First-principles data

compound & space group & system & functional & remark & result \\
\hline
B-Ta2O5 & - & Co_i defect & HSE & a lower state may be missing; less sure for a partly filled d or f shell; a charge may not be stable; an unsure finite-size correction; the carriers may be the host's own; the host's gap is unsure; this method missed its lab check & (4+/5+) thermodynamic transition level above the valence band edge 0.06 eV; (4+/5+) thermodynamic transition level below the conduction band edge 4.69 eV \\
SiO2(101) (α-cristobalite, 4.9 single silanols/nm²) & - & reaction O-SnI3* + H2O → O-SnI2(OH)* + HI (co-reactant's ligand exchange; following O-H* + SnI4 → O-SnI3* + HI; the grafted Sn is bonded to one O of the surface), simulation box cross-sectional area: 1.63 nm2 & HSE06-D3(BJ)//r²SCAN+rVV10 & not checked against measurements & E_ads before reaction (negative = bound) -0.75 eV; net energy change from isolated reactants to isolated products 0.83 eV; relative energy of the adsorbed product state before desorption (separated reactants = 0) 0.30 eV; energy of desorption of the volatile reaction product 0.54 eV \\
non-crystalline WO3 & - & reaction W-O + H2 → W-H + H-O of one molecule with one W-O bond, at one 1.7 Å bond picked for a low product, with the attacked W bonded to 4 O, and the leaving O to 1 W & transition-state theory on r²SCAN+rVV10 & not checked against measurements; a learned potential made the glass; its cells are open ones, with large voids; the search is unsure in glasses with a metal; reducing the cations instead may be far more favourable; the attacked bond doesn't fully break; no tunnelling or back reaction & lg k at 400 °C (rate constant k in s⁻¹, reactant molecule already beside the bond) 0.8; log10 per-bond rate (s⁻¹, equilibrated with 1 bar of gas, 400 °C) -3.4; lg k at 900 °C (rate constant k in s⁻¹, reactant molecule already beside the bond) 5.1; log10 per-bond rate (s⁻¹, equilibrated with 1 bar of gas, 900 °C) 1.0 \\
polar orthorhombic (Pca21) ZrO2 with Mg on 6.25% of the cation sites and compensating vacancies on 3.12% of the O sites & - & (001) film at 0% biaxial strain, one quasi-random Zr30Mg2O62 cell, uniform polarization reversal with the polar and spacer layers swapping roles & r²SCAN+rVV10 & the polar phase is strongly distorted & average relative displacement of anions and cations on polarization reversal 0.439 angstrom; effective charge per anion over the polarisation reversal path -1.98 e \\
Zn4SeS3 & P-43m & interstitial Pt, an ordered alloy & r²SCAN with HSE06 band edges & a lower state may be missing; spin-orbit coupling matters here, and is left out; less sure for a partly filled d or f shell; the host's gap may be too narrow & (+/2+) thermodynamic transition level above the valence band edge 0.44 eV; (+/2+) thermodynamic transition level below the conduction band edge 2.59 eV; (0/+) thermodynamic transition level above the valence band edge 0.79 eV; (0/+) thermodynamic transition level below the conduction band edge 2.24 eV \\
amorphous InGaZnO4 (cooled at 3 K/ps) & - & O atom (bonded to 1 In, 1 Ga and 1 Zn; 3.48 Å from the defect) at an O vacancy with one H 3.6 Å away (charge -1; as H on metal; the missing O was bonded to 2 In and 1 Zn; the metals nearest to the vacant site are Zn at 1.4 Å, Ga at 1.5 Å, In at 2.4 Å, Zn at 2.9 Å and Zn at 3.5 Å) & r²SCAN & such values missed their lab check; a learned potential made the glass; metals trap two of the electrons, and in HSE06 such forms are almost never as stable as charge +1 & electric quadrupole coupling constant C_Q of the O-17 nucleus 5.18 MHz; η (EFG) 0.28 \\
ZB GaAs & - & Ga_As-C_As pair, charge 0, spin 1/2, about Cs symmetry, nucleus: Ga with 4 As at 2.45 to 2.48 Å, 6.04 Å from the atom with the most spin, mean of 2 alike & HSE & probably depends on the cell's size; the isotropic part lacks core polarization & A_iso(⁶⁹Ga) 16.6 MHz; dipolar hyperfine coupling T(⁶⁹Ga) (A∥ = A_iso + 2T) 4.58 MHz \\
SiHCl3 + CH3SH → SiCl3SCH3 + H2 (gas-phase protonolysis) & - & - & PW6B95-D3(BJ)//ωB97X-D3(BJ) & - & H(products) − H(reactants) at 298 K -53.2 kJ/mol \\